Computed values

formula & case & functional & remark & Sn 3d5/2 BE shift from Sn with 4 bonded Cl neighbors in SnCl$_4$ vapor (WF of the adsorbate-free surface added) [eV] \\
\hline
Ir(111), with a quarter layer of O in fcc hollows (2×2) & Sn atom (in ClSn; bonded to Cl, and to 3 Ir of the surface) of reacted SnCl4 (split into ClSn (on Ir) and 3 × Cl (on Ir)), coverage 0.98 per nm² & RPBE ΔSCF on r2SCAN+rVV10 geometries & not checked against measurements; other products may be lower & -3.65 \\